Simulation summary

BeO [P42/mnm], +3% biaxial strain in the (100) plane, other dimensions held by HSE06+BSE → k at 193 nm 0.000